Computed values

formula  space group  system  functional  remark  result
CaMgP2Se6  R3  sheet, 4 layers  MGGAC  -  electron effective mass 0.47 m₀
CuAl2O4  I4_1/amd  iron at the aluminum position, 1 in 8  DFT (PBEsol)  doubtful  ΔE_sub 3.6 eV
alpha-Sn  Fd-3m  Te substituting for Sn, 1 in 32  DFT-LDA  doubtful  electronic DOS in a window of about ±0.4 eV centered on the Fermi energy 0.225 states/eV per atom
Rb2ThSnS4  P2/m  neutral native thorium interstitial, 32-atom cell  DFT (r2SCAN)  -  largest displacement of a host atom 2.826 Å
Be2Si2As3P  C2  -  hybrid DFT (HSE06)  -  calculated band-gap energy 1.6 eV
L12 CrPt3  -  zinc at the chromium position, 1 in 8  hybrid DFT (HSE06)  -  electronic DOS in a window of about ±0.4 eV centered on the Fermi energy 0.738 states/eV per atom; spin polarization P close to the Fermi level 27.36 %; net spin magnetization integrated over the cell 23.01 Bohr magnetons; largest local magnetic moment (spin contribution) 3.442 Bohr magnetons
AgI  P6_3mc  neutral iodine monovacancy (site 2 of 2), 32-atom cell, I-rich  r2SCAN+D3(BJ)-ATM  doubtful: it includes the strain energy of another functional's geometry  ΔE_f 3.0 eV
CuSeO4  C2/c  neutral interstitial helium atom, 36-atom cell  DFT (r2SCAN)  -  largest displacement of a host atom 0.088 Å
Al4PAsSb2  P3m1  -  DFT (r2SCAN)  -  a-axis lattice constant 4.143 Å; lattice constant c 13.68 Å
Be12Pd  I4/mmm  neutral Be vacancy (site 2 of 3), 52-atom cell  mTASK  -  electronic DOS in a window of about ±0.4 eV centered on the Fermi energy 0.129 states/eV per atom
ordered Mg0.25Cd0.25Zn0.5O  Cmmm  neutral cadmium monovacancy, 32-atom cell  r2SCAN+D4  -  calculated widest band gap in the vicinity of the Fermi level 1.710 eV; calculated occupied-unoccupied gap 0.000 eV
Ti2TeSe6  C2/m  -  rVV10  -  cell volume per atom 25 Å³ per atom
ordered Cd0.4Zn0.6S0.2Se0.8  C2  lithium at the zinc position (next to 1 S and 3 Se), 1 in 9  PET-OMAD-S (machine-learned potential)  -  ΔE_sub -0.2 eV
CaLa3Fe4O12  Pm  -  M06-SX  -  largest local magnetic moment (spin contribution) 4.212 Bohr magnetons
ordered Al0.75Ga0.25SI  Cm  -  HSE06+D3(BJ)  -  cell volume per atom 28 Å³ per atom
Hf6TiC5N2  Cm  neutral hafnium monovacancy (site 1 of 6), 42-atom cell, from the pure elements  hybrid DFT (HSE06)  doubtful: it includes the strain energy of another functional's geometry  ΔE_f 8.1 eV
Ti3MoCo2Si2Ge  Pm  -  hybrid DFT (HSE06)  doubtful: it includes the strain energy of another functional's geometry  formation energy -0.6 eV atom⁻¹
MnPt2Sn4  R-3m  -  PET-OMat-S (machine-learned potential)  -  formation energy -0.4 eV atom⁻¹
CrGaF4  C2/c  -  PBEsol+DMFT  -  largest screened d-shell local moment in the paramagnetic phase 2.945 Bohr magnetons; max. instantaneous d moment 3.026 Bohr magnetons
CsHg2InTe4  I222  neutral Hg interstitial, 32-atom cell, from the pure elements  hybrid DFT (HSE06)  doubtful: it includes the strain energy of another functional's geometry  ΔE_f 0.1 eV
Ge5Si2C9  P1  Sn substituting for Ge (site 2 of 5), 1 in 15  DFT (r2SCAN)  -  a-axis lattice constant 2.876 Å; cell length b 6.063 Å; lattice constant c 11.11 Å; ⟨d⟩ from the doped site to its 3 NNs 2.138 Å; atomic volume change ΔΩ/Ω_0 1.723 %
Ti10Ga6N  P-31m  -  DFT (PBEsol)  -  electronic DOS in a window of about ±0.4 eV centered on the Fermi energy 0.915 states/eV per atom; Hill shear modulus 72.69 GPa; E_Hill 185.0 GPa; C11 248.3 GPa; C12 105.9 GPa; C13 86.69 GPa
Sc2S3  P-3m1  -  GLLB-SC  -  electron effective mass 0.70 m₀
RaSrCdSb2(010) surface  Cmc2_1  9.4 Å film  SCAN+rVV10  -  calculated direct band gap 0.579 eV
PbTe2  Pnnm  (001) surface, 4.7 Å film  rev-vdW-DF2  -  electron affinity χ 3.8 eV
ordered K0.5Na0.5HgBr3  R-3  -  DFT (r2SCAN)  -  a-axis lattice constant 7.163 Å; lattice constant c 23.92 Å; mass density 4.418 g/cc; mean nearest-neighbour distance 2.876 Å; smallest interatomic separation 2.810 Å
Y5Bi4Se  I4/m  (100) surface, 9.7 Å film  PET-OMAD-S (machine-learned potential)  -  surface formation energy 0.8 J/m2
ZrTaSn2Se8  P2/m  neutral native zirconium interstitial, 36-atom cell  rev-vdW-DF2  -  electronic DOS in a window of about ±0.4 eV centered on the Fermi energy 0.324 states/eV per atom
Ag2S3  Fdd2  (100) surface, 15.0 Å film  DFT (r2SCAN)  -  calculated direct band gap 1.222 eV
Mg2La3In  C2/m  cadmium at the indium position, 1 in 4  r2SCAN+SOC  doubtful: it includes the strain energy of another functional's geometry  ΔE_sub 0.6 eV
Mg4NiO5(100) surface  C2/m  12.8 Å film  rigid-ion Morse (force field)  -  surface formation energy 2.9 J/m2
CrB-type YGe(110) surface  -  15.8 Å film  rev-vdW-DF2  -  work function Φ 2.9 eV